First-principles data

According to HSE06, Sr2IrH5 (space group I4mm) has a calculated band gap of 1.20 eV. According to PBE, Y2Ni17 (space group R-3m) has a density of 8.14 g/cm³, an energy above competing phases of 12 meV/atom, a cohesive energy of 4.89 eV/atom and a states at Fermi level of 1.38 per eV per atom. Experiment gives Y2Ni17 (P63/mmc) a density of 8.126 g/cm³ (from lattice constants). At the r²SCAN level, Fe3Si2 (space group Pnma) shows a formation energy of -0.16 eV per atom. At the r²SCAN level, Rb3Cu4O8 (space group P-1) shows a density of 4.23 g/cm³, an energy above competing phases of 33 meV/atom, a cohesive energy of 3.69 eV/atom and a states at Fermi level of 0.47 per eV per atom. According to r2SCAN+rVV10, LuOBr (space group R-3m) has a shear modulus of 23 GPa and a Young's modulus of 59 GPa. According to r²SCAN, NbAuAl (space group P63/mmc) has a formation energy of -0.32 eV per atom. According to r²SCAN, PdF2 (space group Immm) has a calculated least direct gap of 0.72 eV. According to PBE, K2Tl2Bi (space group Cmce) has a volume of 43.5 Å³ per atom. According to r2SCAN+rVV10, Tl2BaHgI6 (space group P21/m) has a calculated band gap of 1.51 eV. According to r2SCANh, CsKPtP2 (space group Cmcm) has a volume of 28.5 Å³ per atom. According to r²SCAN, Z-phase CrNbN has a magnetic moment of 0.00 μB per atom. According to r²SCAN, NaLi4F5 (space group C2/m) has a formation energy of -3.09 eV per atom. According to r2SCAN+D4, SbIBr2Cl6 (space group C2) has a formation energy of -0.57 eV per atom. At the r²SCAN level, UPt2In7 (space group I4/mmm) shows a formation energy of -0.50 eV per atom. According to r²SCAN, CdInAlTe4 (space group I-4) has a formation energy of -0.55 eV per atom. At the HSE06 level, Tl2S (space group P-3) shows a calculated least direct gap of 1.39 eV. In the lab, Tl2S (R-3) shows a band gap of 1.0 eV (approximate).